Calculated properties

Crystal & Symmetry & Method & Result \\
\hline
lithium strontium indium germanide (LiSr$_{2}$InGe$_{2}$) & #62 & r²SCAN & strontium 4d density of states at the Fermi energy per eV per strontium atom 0.006; indium 5s density of states at the Fermi energy per eV per indium atom 0.004; indium 5p density of states at the Fermi energy per eV per indium atom 0.004; germanium 4s density of states at the Fermi energy per eV per germanium atom 0.001; germanium 4p density of states at the Fermi energy per eV per germanium atom 0.012 \\
cobalt niobium sulfide (CoNb$_{2}$S$_{4}$) & #58 & r²SCAN & Pugh's ductility index (B/G) 1.41; longitudinal sound velocity 6.09 km/s; v$_{t}$ 3.67 km/s; average sound velocity 4.06 km/s; θ$_{Debye}$ 473 K; minimum lattice thermal conductivity 1.1 W/(m K) \\
KH3Se2O6 & Pbcn & r²SCAN+rVV10 shifted to the HSE06 gap & RI (long-wavelength limit) 1.72; optical permittivity ε$_{opt}$ 2.97; index of refraction at 589 nm 1.75; Δn(λ → ∞) 0.071; birefringence (λ = 589 nm) 0.076; Abbe number (ν$_{d}$) 43 \\
LiMnP$_{2}$S$_{6}$ & #15 & r²SCAN+rVV10 & cell volume per atom 20.9 A^3/atom \\
lanthanum palladium phosphide (La$_{2}$PdP$_{2}$) & #194 & HSE & calculated bandgap energy 0.00 eV \\
bismuth rhodium selenide (BiRhSe) & #198 & r²SCAN & K$_{0}$ 112 GPa \\
intermetallic Ca$_{3}$Ag$_{3}$Sn & #12 & r²SCAN & formation energy per atom -0.36 eV per atom \\
rubidium molybdenum sulfide (Rb$_{2}$MoS$_{4}$) & #62 & r²SCAN+rVV10 & hole mass along the b-axis 0.88 m_e; c-axis hole effective mass 2.5 m_e; a-axis hole effective mass 5.5 m_e \\